Q: What does ωB97M-V//ωB97X-D3(BJ) give for the gas-phase proton-transfer reaction Nb(CH3)3Cl2 + CH3OH → Nb(CH3O)(CH3)2Cl2 + CH4 (remark: this method missed its lab check on transition metals' reaction enthalpies)?
A: The ΔH_r(T = 298 K) is -168.9 kJ/mol, the Gibbs free energy of reaction at 100 °C and 1 bar is -161.3 kJ/mol, the Gibbs free energy of reaction at 200 °C and 1 bar is -159.1 kJ/mol, the Gibbs free energy of reaction at 300 °C and 1 bar is -156.9 kJ/mol and the Gibbs free energy of reaction at 400 °C and 1 bar is -154.6 kJ/mol.

Q: What does PBE0-D3(BJ)//ωB97X-D3(BJ) give for the gas-phase reaction Mo(cyclo[CH2CHCHCHCHCHCH])(CO)2 + Si(OH)(CH3)(OSiH3)2 → MoH(cyclo[CH2CHCHCHCHCHCH])(OSi(CH3)(OSiH3)2)(CO)2 (second reactant: a molecular model of a silanol beside a methyl; surface modeled: a low-k organosilicate) (remark: not checked against measurements; the path may end in a higher isomer of the product)?
A: The ΔH_r(T = 298 K) is -67.1 kJ/mol.

Q: What does PBE0-D3(BJ)//ωB97X-D3(BJ) give for the gas-phase ligand-exchange reaction Zr(CH3)3Cl + Al(CH3)3 → Zr(CH3)4 + Al(CH3)2Cl (remark: not checked against measurements)?
A: The ΔH_r(T = 298 K) is 42.5 kJ/mol.

Task: estimate the CCSD(T)//ωB97X-D3(BJ) result for the homogeneous gas reaction SiH(CH3)3 + SiF2 → CH3SiH(CH3)SiF2CH3 (bond insertion).
Answer: ΔH_r(T = 298 K) -132.9 kJ/mol

Task: estimate the r2SCAN-D4//ωB97X-D3(BJ) result for the gas-phase ligand-exchange reaction TiH2Br2 + AlH3 → TiH3Br + AlH2Br (remark: not checked against measurements).
Answer: ΔH_r(T = 298 K) 52.6 kJ/mol

Task: estimate the CCSD(T)//ωB97X-D3(BJ) result for the vapor-phase conversion of Pt(CH3)2(CO) into Pt(CH3)2(NH2)2(CO) via N2H4 oxidative addition (remark: the same calculation in ωB97M-V missed its lab check on transition metals' reaction enthalpies).
Answer: ΔH_r(T = 298 K) -77.8 kJ/mol

Task: estimate the PBE0-D3(BJ)//ωB97X-D3(BJ) result for the reaction of NbBr5 with Si2Cl6 to form Nb(SiCl3)Br4 and SiBrCl3 in the gas phase (remark: not checked against measurements; an atom bridges the metal and another atom in the product).
Answer: ΔH_r(T = 298 K) 13.7 kJ/mol

Q: What does r2SCAN-D4//ωB97X-D3(BJ) give for the gas-phase abstraction AlH(CH3)2 + O → AlH(CH2)(CH3) + OH?
A: The ΔH_r(T = 298 K) is -40.9 kJ/mol.